First-principles data

We ran HISS on V_Ga^× in InGa2Al2N5 [Imm2, no. 44] (30-atom cell) and found that its calculated widest gap near the Fermi level is 1.295 eV, its calculated gap between filled and empty levels is 1.295 eV, its net spin moment of the cell is 3 μB and its largest spin moment on one atom is 0.678 μB.